DFT results

rhombohedral BiAlO3 in R3c
functional: MACE-MPA-0 (machine-learned potential)
bulk modulus B0: 118 GPa

trigonal SnTi3C2Se2 in P3m1, under an applied pressure of 4 GPa
functional: r2SCAN
computed energy gap: 0.00 eV